First-principles data

1. CoPS (space group Pca21): r²SCAN bulk modulus 159 GPa
2. monoclinic BeSiN2 (space group P2/m): GGA-PBE energy of formation -0.8 eV per atom
3. hexagonal RbTaF6 (space group P6_3mc): GGA-PBE density 2.35 g/cm³, energy above competing phases 38 meV/atom, cohesive energy 5.23 eV/atom
4. orthorhombic LuFe6Ga6 (space group Immm): r²SCAN net moment 1.0 μB per atom